DFT results

formula  space group  method  computed band gap [eV]  observed
AlTi$_{2}$C MAX phase  #194  HSE06 hybrid DFT  0.00  band gap = 0 eV (MAX phase, a metal, no gap)